DFT results

| Formula | Symmetry | Case | Functional | Remark | Result |
|---|---|---|---|---|---|
| amorphous indium gallium zinc oxide with an atomic ratio of In:Ga:Zn = 1:3:2 | - | O atom (bonded to 3 Ga; 2.53 Å from the defect) at an O vacancy holding one H (charge -1; as H on metal; the missing O was bonded to 2 Ga and 1 Zn; nearest metals Zn at 1.9 Å, Ga at 2.0 Å, Ga at 2.7 Å, Ga at 3.2 Å and In at 3.4 Å) | r2SCAN | such values missed their lab check; a learned potential made the glass; metals trap two of the electrons, and in HSE06 such forms are almost never as stable as charge +1 | quadrupole coupling C_Q of ¹⁷O 6.15 MHz; field-gradient asymmetry η 0.09 |
| gaseous Ta(vinyl)Cl4 | - | name: tetrachloro(vinyl)tantalum | ωB97X-D3(BJ) | - | Hirshfeld charge on the Ta atom 0.63 e; Hirshfeld charge on the vinyl ligand -0.10 e; least positive Hirshfeld charge on one Cl atom -0.15 e; most positive Hirshfeld charge on one Cl atom -0.12 e |
| amorphous In-Zn oxide (In:Zn = 1:1) | - | O atom (bonded to 3 In and 1 Zn; 3.77 Å from the defect) at an O vacancy holding one H (charge -1; as H on metal; the missing O was bonded to 4 In; nearest metals In at 1.9 Å, In at 2.1 Å, In at 2.3 Å, In at 2.6 Å and Zn at 3.1 Å) | HSE06 on r2SCAN geometries | such values missed their lab check; a learned potential made the glass; it may ionize in a larger cell; metals trap two of the electrons, and in HSE06 such forms are almost never as stable as charge +1; the sign means little, as η is near 1 | quadrupole coupling C_Q of ¹⁷O 2.09 MHz |
| amorphous-phase Ga2O3 | - | O vacancy holding one H (charge 0; as H on metal; the missing O was bonded to 3 Ga; nearest metals Ga at 1.6 Å, Ga at 2.0 Å, Ga at 2.1 Å, Ga at 3.3 Å and Ga at 3.4 Å) | HSE06 | not checked against measurements; a learned potential made the glass | energy relative to the mean of the two neighbouring charge states (positive if this form is never stable) 0.80 eV |
| CH3NC(CH3)(O)NCH3* → Me-amd* + O* on the Ru(10-15) surface | - | Me-amd: N,N'-dimethylacetamidinate | harmonic transition-state theory on RPBE//rev-vdW-DF2 | - | log10 of the forward rate constant in s⁻¹ (200 °C) 9.5; log10 of the forward rate constant in s⁻¹ (300 °C) 10.2; log10 of the forward rate constant in s⁻¹ (400 °C) 10.7; log10 of the backward rate constant in s⁻¹ (300 °C, per site at unit coverages) -11.5 |
| bare RuAl(110) | - | surface Al atom (bonded to 6 Ru and 3 Al, and to N of the adsorbate; 0.1 Å above the adsorbate-free surface's top heavy atom) beside intact adsorbed NH, coverage 1.00 per nm² | PBEsol ΔSCF on r2SCAN+rVV10 geometries | its lab check passed, but had no case like this | core-level Al 2p3/2 binding-energy shift (relative to the substrate's own line) 0.41 eV |
| the gas-phase reaction SeHBr → SeH + Br | - | - | PBE0-D3(BJ) | - | Se-Br distance to the leaving ligand in the reactant 2.310 Å; total Wiberg-Mayer bond order to the leaving ligand 0.99; relaxed force constant of the bond that breaks 231 N/m; Bader charge on the leaving ligand in the reactant -0.21 e; electronic dissociation energy to unrelaxed fragments 240 kJ/mol |
| NiSi | Pnma | He migration by the interstitial mechanism, on the way He takes a site of Si and pushes that atom out | r2SCAN+rVV10 on rescaled r2SCAN geometries | not checked against measurements | migration barrier for diffusion in three dimensions (without zero-point energy) 1.11 eV; migration barrier for diffusion in three dimensions (with zero-point energy from r2SCAN) 1.05 eV |